μ-Ta6Fe7 by r2SCAN -> density of states within about 0.4 eV of the Fermi level 0.840 states/eV per atom, spin polarisation near the Fermi level 12.22 %, largest spin moment on one atom 2.581 μB
AuAl, (100) film, about 13 Å thick, with Sn for the outermost Al by PBE (remark: doubtful) -> density of states within about 0.2 eV of the Fermi level 0.372 states/eV per atom
TeSe (P4/mmm) by r2SCAN -> volume 28 Å³ per atom
ordered Cd0.5Zn0.5O (P3m1), (11-20) surface, d_slab = 5.2 Å by PBE -> ionization energy 5.8 eV
Co3NiCu2 (C2/m) by LDA -> magnetic moment 0.8 μB per atom
Zr2Pt2GeSi (R3m), (11-20) surface, d_slab = 8.7 Å by PBEsol (remark: doubtful: it includes the strain energy of another functional's geometry) -> surface energy 2.2 J/m²
LiCrSSe (R3m) by PET-OMat-S (machine-learned potential) -> volume 17 Å³ per atom
ZrTaC2 (P4/mmm) by PW91 -> density of states within about 0.2 eV of the Fermi level 0.289 states/eV per atom, mean Fermi velocity 7.350 10⁵ m/s